Simulation summary

Compound, Method, Result
GaAs0.0625Sb0.9375/In0.5625Al0.4375As on In0.5Ga0.5As(110), HSE06 + spin-orbit coupling, ΔEc (In0.5625Al0.4375As relative to GaAs0.0625Sb0.9375) -0.177 eV; ΔEv (GaAs0.0625Sb0.9375 relative to In0.5625Al0.4375As) 1.09 eV; theoretical bandgap of GaAs0.0625Sb0.9375 0.395 eV; theoretical bandgap of In0.5625Al0.4375As 1.31 eV
In0.25Ga0.75As0.25Sb0.75/In0.5625Al0.4375As0.5625Sb0.4375 on InAs(001), HSE06 + spin-orbit coupling, ΔEc (In0.5625Al0.4375As0.5625Sb0.4375 relative to In0.25Ga0.75As0.25Sb0.75) 0.160 eV; ΔEv (In0.25Ga0.75As0.25Sb0.75 relative to In0.5625Al0.4375As0.5625Sb0.4375) 0.398 eV; theoretical bandgap of In0.25Ga0.75As0.25Sb0.75 0.347 eV; theoretical bandgap of In0.5625Al0.4375As0.5625Sb0.4375 0.905 eV
Si0.03125Ge0.96875/Si0.40625Ge0.59375 on Si0.375Ge0.625(001), HSE06 + spin-orbit coupling, ΔEc (Si0.40625Ge0.59375 relative to Si0.03125Ge0.96875) -0.176 eV; ΔEv (Si0.03125Ge0.96875 relative to Si0.40625Ge0.59375) 0.378 eV; theoretical bandgap of Si0.03125Ge0.96875 0.729 eV; theoretical bandgap of Si0.40625Ge0.59375 0.931 eV
Si1−xGex (x = 0.125)/Si1−xGex (x = 0.59375) (substrate: Si0.75Ge0.25(001)), HSE06 + spin-orbit coupling, ΔEc (Si0.40625Ge0.59375 relative to Si0.875Ge0.125) 0.270 eV; ΔEv (Si0.875Ge0.125 relative to Si0.40625Ge0.59375) -0.433 eV; theoretical bandgap of Si0.875Ge0.125 0.997 eV; theoretical bandgap of Si0.40625Ge0.59375 0.834 eV